Simulation summary

According to PBE+D3(BJ), Mg<sub>3</sub>PAs (Cmme) has a formation energy of -0.5 eV per atom.
According to PET-OMat-S (machine-learned potential), an ultrathin sheet of HfSnSe<sub>2</sub>S<sub>2</sub> has a formation energy of -0.9 eV per atom.
According to LDA, MgHfZrO5 (Amm2) (remark: doubtful: it includes the strain energy of another functional's geometry) has a formation energy of -3.6 eV per atom.
According to SevenNet-0 (machine-learned potential), ordered NiGe<sub>0.25</sub>Si<sub>0.75</sub> (Pm) has a formation energy of -0.5 eV per atom.
According to PBEsol, Li<sub>3</sub>Cu (Pm-3m) has a formation energy of 0.1 eV per atom.
According to PBE+D3, BiSbI<sub>6</sub> (R3) (remark: doubtful: it includes the strain energy of another functional's geometry) has a formation energy of -0.7 eV per atom.
At the PBEsol level, NiRu<sub>3</sub> (Pm-3m) shows a formation energy of 0.2 eV per atom.
At the r2SCAN+D3(BJ)-ATM level, Te<sub>7</sub>Se<sub>5</sub> (P1) (remark: doubtful: it relaxed to a cell whose proportions differ from the given one's by over 8%) shows a formation energy of 0.0 eV per atom.